Calculated properties

According to r²SCAN, Ru3Ir2ZnSi4 (P4/mmm) has a density of 11.23 g/cm³, an energy above competing phases of 22 meV/atom, a cohesive energy of 5.90 eV/atom and a states at Fermi level of 0.25 per eV per atom.

At the r²SCAN+rVV10 level, RbGe4Nb16Te16 (Pm) shows an elongation of the equilibrium shape of 6.58, a flatness of the equilibrium shape of 1.1, a share of the equilibrium shape on its main form of face of 35 %, a mean surface energy of the equilibrium shape of 0.23 J/m², a formation energy of a 5 nm particle of -0.558 eV per atom and a sphericity of the equilibrium shape of 0.65.

According to PBEsol, double perovskite Sr2AlTaO6 (Fm-3m) has a density of 6.79 g/cm³ and an energy above competing phases of -63 meV/atom.

At the r²SCAN level, Pt2MnAl (P4/mmm) shows a net magnetic moment of 0.0 μB per atom.

According to r²SCAN, Cs2La4Th2Ge5Se7 (P1) has a theoretical least direct gap of 0.35 eV.

According to r²SCAN, Zr5Ge3Te (Aea2) has a volume of 21 Å³ per atom.

According to r²SCAN+rVV10, ZnInBr3 (Pnma) has a bulk modulus of 24 GPa.

At the PBEsol level, La4YON4(31-2) (C2/m) shows a work function of 1.6 eV.

According to r²SCAN, Ti2AlN (P6_3/mmc) has a volume of 13 Å³ per atom.

According to r²SCAN, B2 RuGa (Pm-3m) has a shear modulus of 103 GPa and a Young's modulus of 269 GPa.

According to r²SCAN, ZrCoGe(210) (Pnma) has a work function of 4.2 eV.

According to r²SCAN+rVV10, Pb4Zr3TiO12 (Pm) has a formation energy of -2.7 eV per atom.

According to r²SCAN, InP3N6(102) (I-42d) (remark: may be polar) has a surface energy of 2.1 J/m².

According to r²SCAN, rock-salt YS (Fm-3m) has a density of 4.76 g/cm³, a cohesive energy of 5.80 eV/atom and a states at Fermi level of 0.448 per eV per atom. Experimentally, YS (Fm-3m) has a density of 4.95 g/cm³.

At the r²SCAN level, Mg5Rh2Pd (I4/mmm) shows a density of 5.63 g/cm³, an energy above competing phases of 77 meV/atom, a cohesive energy of 3.37 eV/atom and a states at Fermi level of 0.38 per eV per atom.

At the PBEsol level, Zr2NbN3 (P-3m1) shows a density of 7.75 g/cm³, an energy above competing phases of 52 meV/atom and a states at Fermi level of 0.35 per eV per atom.

At the r²SCAN level, Ac3BeN3(001) (P4/mmm) shows a surface energy of 0.7 J/m².

At the r²SCAN level, ZnMoN2 (P6_3/mmc) shows a formation energy of -0.4 eV per atom.

At the HSE06 level, Cs12Ag5BiCuV5Te20Se4 (F222) shows a theoretical band gap of 0.8 eV.

At the HSE06 level, CuNbSe2 (P63mc) shows a theoretical least direct gap of 1.51 eV and a theoretical band gap with spin-orbit coupling of 0.26 eV.

At the r²SCAN level, Mg3Zr4N7(010) (C2/m) shows a surface energy of 1.3 J/m².

According to r²SCAN, the (011) surface of Sm4Re3Al5 (P21/m) has a surface energy of 1.5 J/m².

At the HSE06 level, Lu4Ta12O35S (Cm) shows a volume of 12 Å³ per atom.

According to HSEsol, AgCd15Ge15BiAs32 (P-4) has a theoretical band gap of 0.3 eV.

According to HSE06, ZnPt3O6 (Cmmm) has a theoretical least direct gap of 1.28 eV and a theoretical band gap with spin-orbit coupling of 1.11 eV.

According to r²SCAN, CuVS3 (Pnma) has a shear modulus of 25 GPa and a Young's modulus of 64 GPa.

According to r²SCANh, Ac4AsP3 (Pm-3m) has a formation energy of -1.8 eV per atom.

According to HSE06, NaPdVO4 (P4_122) has a theoretical band gap of 2.2 eV.

At the r²SCAN level, Ag5Au2In5(SO4)12(10-1) (P2/m) shows a surface energy of 0.3 J/m².

According to r²SCAN+rVV10, CsNaLa2Th5Sb8 (P2/m) has a theoretical band gap of 0.0 eV.

At the r²SCAN level, CeNi4Si (Cmmm) shows a net magnetic moment of 0.0 μB per atom.

At the r²SCAN level, Cu5Si (C2/m) shows a volume of 12 Å³ per atom.